DFT results

compound  space group  system  functional  remark  result
rhombohedral lanthanum aluminium oxide  R-3c, rhombohedral  complex of a missing oxygen atom and substitutional strontium on the lanthanum site, charge +1, atom: Sr with 11 O at 2.58 to 2.79 Å and 3 Al at 3.20 to 3.26 Å, part of the defect  r²SCAN  -  Sr Bader charge q (ground state) 1.60 e
strontium interstitial in amorphous La2O3  -  defect charge +2, ensemble average over cells  r²SCAN  a learned potential made the glass  atoms-in-molecules charge of Sr in the pre-migration state 1.58 e; total magnetic moment in the initial state of migration 0.0 Bohr magnetons; distance from Sr to its nearest atom at the start of migration 2.44 Å; glass strain energy at the initial minimum of the migration path -0.22 eV